First-principles data

hybrid DFT (HSE06) gives a (112̄0) slab of Cu₂AgNi (R3m) (d_slab = 3.9 Å) a net spin moment of 0.24 μB per atom.
hybrid DFT (HSE06) predicts that a (112̄0) slab of Nb₂TaHfC₄ (R3m) (d_slab = 6.3 Å) (remark: doubtful: it includes the strain energy of another functional's geometry) has a surface energy γ of 3.56 J/m².